Task: estimate the r2SCAN+rVV10 result for a free-standing (001) slab of antipolar orthorhombic (Pbca) ZrO$_2$ with 6 cation layers (10.1 × 5.3 × 5.1 Å indexing cell, bare, 1 Zr replaced by Si per 53 Å² cell, dopants in the top cation layer) (remark: not checked against measurements).
Answer: solution energy with α-cristobalite consumed and monoclinic ZrO$_2$ released -0.251 eV per Si and vacuum-level offset of the doped film minus that of the undoped film (dopant-side face relative to the opposite face) 0.29 eV